r2SCAN on r2SCAN+rVV10 geometries predicts that the reaction Si-N + H2O → Si-OH + H-N of one molecule with one Si-N bond in amorphous Si2N2O (at one 1.75 Å bond picked as typical, with the attacked Si bonded to 4 N, and the leaving N to 3 Si at angles of 109° and 121° to the bond) (remark: barely checked against measurements; a learned potential made the glass; probably about 0.2 eV too low, to judge by coupled cluster on molecules; the attacked bond doesn't fully break) has a transition-state energy (relative to the free gas and the empty glass) of 2.32 eV and an activation barrier (from the molecule's lowest state beside the bond) of 2.42 eV.

r2SCAN ΔSCF on r2SCAN+rVV10 geometries predicts that a C atom (bonded to 3 H and C; the lower in binding energy of 2 such) of intact adsorbed iPrOH on OH-terminated amorphous HfO2 (6.7 OH nm⁻²) (adsorbed at a surface density of 0.84 × 10¹⁴ per cm²) (remark: not checked against measurements; one small patch, and a learned potential made the glass) has a core-level C 1s binding-energy shift (relative to C bonded to 3 H and C in gaseous iPrOH) of -1.01 eV, an initial-state part of the C 1s shift (relative to C bonded to 3 H and C in gaseous iPrOH) of 0.19 eV and a final-state (screening) part of the C 1s shift (relative to C bonded to 3 H and C in gaseous iPrOH) of -1.20 eV.